DFT results

adlayer of atomic P on Si-terminated PtSi(011) (axes b < a < c), lateral cell area: 1.58 nm² by RPBE//rev-vdW-DF2 (remark: not checked against measurements) -> ΔE_f per adsorbate at 0.6 nm^-2 vs. PH3(g) and H2(g), mean 0.16 eV, ΔE_f per adsorbate at 2.5 nm^-2 vs. PH3(g) and H2(g), mean -0.22 eV, ΔE_f per adsorbate at 5.1 nm^-2 vs. PH3(g) and H2(g), mean -0.20 eV, ΔE_f per adsorbate at 7.6 nm^-2 vs. PH3(g) and H2(g), mean -0.24 eV, ΔE_f per adsorbate at 10.1 nm^-2 vs. PH3(g) and H2(g), mean -0.12 eV
an adlayer of atomic O on N-terminated ε-TaN(10-11), 1.12 nm² cell by rev-vdW-DF2 (remark: not checked against measurements) -> integral formation energy per adsorbate at 0.9 nm⁻², referred to gaseous O2 -4.71 eV, integral formation energy per adsorbate at 3.6 nm⁻², referred to gaseous O2 -4.65 eV, integral formation energy per adsorbate at 5.4 nm⁻², referred to gaseous O2 -4.28 eV
θ-CuAl2(001) slab with Al termination and a CH3C adsorbate layer, lateral cell area: 1.46 nm² by RPBE//rev-vdW-DF2 (remark: not checked against measurements; the surface itself rearranges; lies above a mixture of thinner and denser layers in rev-vdW-DF2) -> ΔE_f per adsorbate at 4.1 nm^-2 vs. CH4(g) and H2(g), mean 1.97 eV, ΔE_f per adsorbate at 6.2 nm^-2 vs. CH4(g) and H2(g), mean 2.19 eV
adlayer of MoCp on Mo/Si-terminated tetragonal MoSi2(110), lateral cell area: 1.25 nm² by rev-vdW-DF2 (remark: not checked against measurements; at best metastable in rev-vdW-DF2) -> mean energy of formation per adsorbate from Mo(s), CH4(g) and H2(g) at 4.0 per nm² 5.36 eV
CH3C adlayer on the Co/Si-terminated CoSi2(110) surface, lateral cell area: 1.21 nm² by r2SCAN+rVV10//rev-vdW-DF2 (remark: not checked against measurements; the surface itself rearranges; a forced packing, past saturation; may include the slab's own magnetism) -> ΔE_f per adsorbate at 10.7 nm^-2 vs. CH4(g) and H2(g), mean 2.72 eV
CH3O/TaSi2(10-12) adlayer system with Si termination, lateral cell area: 1.53 nm² by rev-vdW-DF2 (remark: not checked against measurements) -> adsorbate formation energy, averaged over all adsorbates at 0.7/nm², with respect to CH4(g), H2O(g) and H2(g) -0.21 eV, adsorbate formation energy, averaged over all adsorbates at 2.6/nm², with respect to CH4(g), H2O(g) and H2(g) -0.10 eV, adsorbate formation energy, averaged over all adsorbates at 3.9/nm², with respect to CH4(g), H2O(g) and H2(g) -0.07 eV, adsorbate formation energy, averaged over all adsorbates at 5.2/nm², with respect to CH4(g), H2O(g) and H2(g) -0.05 eV, adsorbate formation energy, averaged over all adsorbates at 6.5/nm², with respect to CH4(g), H2O(g) and H2(g) 0.00 eV
Mo/N-terminated β-Mo2N(001) with an adsorbed layer of CH3O, lateral cell area: 1.08 nm² by r2SCAN+rVV10//rev-vdW-DF2 (remark: not checked against measurements; the surface itself rearranges; a forced packing, past saturation) -> adsorbate formation energy, averaged over all adsorbates at 12.0/nm², with respect to CH4(g), H2O(g) and H2(g) 0.69 eV, adsorbate formation energy, averaged over all adsorbates at 13.0/nm², with respect to CH4(g), H2O(g) and H2(g) 1.04 eV
C2H5 overlayer on Ru(10-11), lateral cell area: 0.93 nm² by r2SCAN+rVV10//rev-vdW-DF2 -> ΔE_f per adsorbate at 7.6 nm^-2 vs. CH4(g) and H2(g), mean 1.08 eV, ΔE_f per adsorbate at 8.6 nm^-2 vs. CH4(g) and H2(g), mean 1.32 eV, ΔE_f per adsorbate at 9.7 nm^-2 vs. CH4(g) and H2(g), mean 1.57 eV